First-principles data

## amorphous form of InGaZnO4, O atom (neighbours Ga at 1.88 Å (which has 4 O), Zn at 2.02 Å (3 O), Zn at 2.06 Å (5 O), In at 2.34 Å (3 O); 2.62 Å from the defect) at an O vacancy (charge 0; the missing O was bonded to 1 In, 1 Ga and 1 Zn; nearest metals In at 1.6 Å, Ga at 1.6 Å, Zn at 2.7 Å, Zn at 3.1 Å and Ga at 3.4 Å), 1 eV broadening, energy scale calibrated to ZnO's measured peak
r2SCAN with half a core hole results
remark: such values missed their lab check; a learned potential made the glass
onset energy of the oxygen K-edge NEXAFS spectrum at the 0.25 Mb level: 532.32 eV
centre of gravity of the oxygen K-edge X-ray absorption spectrum over 528–548 eV: 538.61 eV
photon energy of the 1st of 3 absorption maxima at the oxygen K edge: 534.6 eV
O K-edge photoabsorption peak location (no. 2 of 3): 536.9 eV
O K-edge photoabsorption peak location (no. 3 of 3): 539.5 eV